Calculations on a vacancy of As in zinc-blende AlAs (F-43m) (in its lowest form at each charge) with r2SCAN (remark: not checked against measurements) yield an isotropic principal value of the elastic dipole (positive if it expands the crystal) (charge +3, Fermi level at the valence band top) of 9.0 eV.
With HSE06, we obtain for a vanadium interstitial in zinc-blende SiGe (ordered alloy, ground-state structure in each charge state) (remark: not checked against measurements) an isotropic principal value of the elastic dipole (positive if it expands the crystal) (charge +2, Fermi level at the valence band top) of 5.8 eV.
Calculations on Ru-site Pd (PdRu) in B2 AlRu (Pm-3m, #221) with r2SCAN (remark: not checked against measurements) yield an isotropic principal value of the elastic dipole (positive if it expands the crystal) of 1.4 eV.
Calculations on Mo on Zr's site in rock-salt ZrN (Fm-3m) with RPBE (remark: not checked against measurements) yield an isotropic principal value of the elastic dipole (positive if it expands the crystal) of -5.8 eV.
With PBEsol, we obtain for a Ga interstitial (Ga_{i}) in Si-I (at the global minimum of its migration energy profile) (remark: the same calculation in r2SCAN missed its lab check) an isotropic principal value of the elastic dipole (positive if it expands the crystal) (charge +1, Fermi level at the valence band top) of 8.1 eV.
With RPBE, we obtain for a substitutional Mg atom (MgRh) in Rh (Fm-3m, #225) (remark: the same calculation in PBEsol missed its lab check) an isotropic principal value of the elastic dipole (positive if it expands the crystal) of 3.1 eV.
With r2SCAN, we obtain for Si-site Al (AlSi) in 3C-SiC (minimum-energy configuration at every charge state) (remark: not checked against measurements) an isotropic principal value of the elastic dipole (positive if it expands the crystal) (charge -1, Fermi level at the valence band top) of 5.3 eV.
With HSE06, we obtain for Zn-site Ge (GeZn) in zinc-blende ZnS (minimum-energy configuration at every charge state) (remark: not checked against measurements) an isotropic principal value of the elastic dipole (positive if it expands the crystal) (charge 0) of 6.7 eV.
Calculations on Cu on Ir's site in fcc Ir (Fm-3m) with PBEsol (remark: this method missed its lab check) yield an isotropic principal value of the elastic dipole (positive if it expands the crystal) of -4.6 eV.
Calculations on a C vacancy (VC) in cubic TaC with r2SCAN (remark: not checked against measurements) yield an isotropic principal value of the elastic dipole (positive if it expands the crystal) of -3.3 eV.
Calculations on Si on N's site in rock-salt TiN (Fm-3m) with PBEsol (remark: not checked against measurements) yield an isotropic principal value of the elastic dipole (positive if it expands the crystal) of 22.4 eV.
Calculations on a substitutional Cr atom (CrAg) in fcc Ag with PBEsol (remark: this method missed its lab check) yield an isotropic principal value of the elastic dipole (positive if it expands the crystal) of -0.8 eV.